Calculated properties

Li2TaNbO6 in R3, at 4 GPa
functional: DFT-PBEsol
lowest zone-center optical phonon frequency (negative if imaginary): 151.3 cm-1
ε$_∞$ (isotropic average): 5.423
long-wavelength index of refraction (isotropic average): 2.329
optical anisotropy Δn (n$_e$ − n$_o$): 0.010

rhombohedral Zr$_3$Ti$_4$N$_7$ in R3m
functional: MACE-MPA-0 (machine-learned potential)
lowest zone-center optical phonon frequency (negative if imaginary): 79.56 cm-1

orthorhombic BaCaSn$_2$O$_6$ in Amm2
functional: rigid-ion Morse (force field)
lowest zone-center optical phonon frequency (negative if imaginary): -33.36 cm-1

ScInN2 in R-3m, +1.6% biaxial strain in the (0001) plane, other dimensions held
functional: DFT-PBEsol
lowest zone-center optical phonon frequency (negative if imaginary): 121.9 cm-1
ε$_∞$ (isotropic average): 9.372
long-wavelength index of refraction (isotropic average): 3.061
optical anisotropy Δn (n$_e$ − n$_o$): -0.103

tetragonal InGa$_5$As$_2$N$_8$ in P-42m
functional: DFT-PBEsol
lowest zone-center optical phonon frequency (negative if imaginary): -253.8 cm-1

hexagonal MoWCo$_6$ in P-6m2
functional: PET-OMat-S (machine-learned potential)
lowest zone-center optical phonon frequency (negative if imaginary): 119.6 cm-1

MoP in P-6m2, at 10 GPa
functional: DFT-PBE
lowest zone-center optical phonon frequency (negative if imaginary): 421.4 cm-1

monoclinic ZnTiO$_3$ in C2/m
functional: MACE-MPA-0+D3(BJ) (machine-learned potential)
lowest zone-center optical phonon frequency (negative if imaginary): 41.06 cm-1

rhombohedral Mn$_2$Te$_3$ in R-3
functional: PET-OMat-S (machine-learned potential)
lowest zone-center optical phonon frequency (negative if imaginary): 56.15 cm-1

CuPt-ordered InGaSb$_2$ in R3m, biaxial ε$_∥$ = -0.75%, (0001) plane
functional: DFT-PBE
lowest zone-center optical phonon frequency (negative if imaginary): 34.21 cm-1

wurtzite InN in P63mc
functional: DFT-PBE
lowest zone-center optical phonon frequency (negative if imaginary): 84.20 cm-1

hexagonal MoRu in P-6m2, under 2.5 GPa pressure
functional: DFT-PBEsol
lowest zone-center optical phonon frequency (negative if imaginary): 136.6 cm-1